Computed values

vdW-DF3-opt1 gives RbAlBrCl5 (space group P1) a ΔE_mix vs. P1 RbAlBr6 and P1 RbAlCl6 of -53.26 meV/atom.